Calculated properties

We ran PBE0 on NaMgVO4 (Cmcm) and found that its calculated electronic band gap is 5.81 eV. When a (111) film of Au (~12 Å thick, outermost Au replaced by Ag) is calculated with PBEsol, the ⟨dNN⟩ is 2.868 angstrom and the substituent–host NN distance in the slab is 2.864 angstrom. We ran PBE on Zn2SSe (P-4m2) and found that its a-axis lattice constant is 3.955 angstrom and its cell length c is 5.594 angstrom. We ran PET-MAD-S 1.6 (machine-learned potential) on ZnSn3Te4 (Pm-3m) (remark: doubtful: the cell and its end members may not have kept one structure) and found that its enthalpy of mixing ΔH_mix from the Fm-3m end members SnTe and ZnTe is 44.02 meV per atom. When a (0001) slab of lonsdaleite (C) (10.4 Å layer with hydrogen surface passivation) is calculated with PBEsol, the CBM depth below vacuum is 0.77 eV. When the Pt_Ni defect in NiSi (Pmmn) (substitution level 1/16) is calculated with LDA, the electronic DOS in a window of about ±0.4 eV centered on the Fermi energy is 0.276 states/eV per atom. When a sheet of NaGeI3 (P21/m) (1-layer-thick film) is calculated with PBE+D3(BJ), the CBM depth below vacuum is 3.17 eV. When a (11-20) slab of TlBiSeTe (R3m) (4.4 Å thick layer) is calculated with LDA, the E_vac − E_VBM is 5.00 eV.